Calculated properties

Compound; System; Functional; Remark; Result
gaseous RuH(CO); name: carbonylhydridoruthenium; binary-encounter-Bethe (BEB) theory on Hartree-Fock orbitals with an ωB97M-V threshold; not checked against measurements; total electron-impact ionization cross section at 10 eV 0.185 Å²
gaseous HNMe2; name: dimethylamine; binary-encounter-Bethe (BEB) theory on G0W0 levels//ωB97X-D3(BJ); not checked against measurements; "total electron-impact ionization cross section at 10 eV 0.114 Å²; total electron-impact ionization cross section at 12 eV 0.389 Å²; total electron-impact ionization cross section at 15 eV 1.04 Å²; total electron-impact ionization cross section at 20 eV 2.94 Å²; total electron-impact ionization cross section at 30 eV 5.84 Å²; total electron-impact ionization cross section at 50 eV 8.30 Å²"